formula	symmetry	functional	remark	result
Hg1 Na2 S1 Se3 Si1	Cm, no. 8	mBJ	-	hole mass (harmonic mean over directions) 1.137 m_e
Cu2 I4 Mn1	I-42m, no. 121	HISS	-	hole mass (harmonic mean over directions) 0.691 m_e; largest spin moment on one atom 4.684 μB
B7 N5 P2	I-4m2, no. 119	GFN1-xTB (tight binding)	doubtful	hole mass (harmonic mean over directions) 0.528 m_e
Ag2 Ca1 Se2	P-3m1, no. 164	r2SCAN	-	hole mass (harmonic mean over directions) 0.631 m_e; shear modulus (Hill average) 24.33 GPa; Young's modulus (Hill average) 63.94 GPa; elastic constant C11 90.93 GPa; elastic constant C12 43.32 GPa
Br4 Fr1 Rb3	Cmmm, no. 65	r2SCAN+D3(BJ)+SOC	doubtful	hole mass (harmonic mean over directions) 1.381 m_e
Ca1 Ge4 O9	C2, no. 5	r2SCAN	doubtful	hole mass (harmonic mean over directions) 4.696 m_e
Be2 Cd2 S1 Te3	P-4m2, no. 115	r2SCAN	-	hole mass (harmonic mean over directions) 0.307 m_e
LuTaO4	I41/a	GAM	-	hole mass (harmonic mean over directions) 2.086 m_e
Al1 Ba2 Nb1 O6	Fm-3m, no. 225	N12-SX	doubtful	hole mass (harmonic mean over directions) 1.258 m_e
Al4 As2 P1 Sb1	I-4, no. 82	mTASK	-	hole mass (harmonic mean over directions) 0.313 m_e
Ga4 S1 Se1 Te4	P1, no. 1	WC	-	hole mass (harmonic mean over directions) 0.352 m_e
Ni1 Ru1 Sn2 Ta2	I-42d, no. 122	r2SCAN	-	hole mass (harmonic mean over directions) 0.539 m_e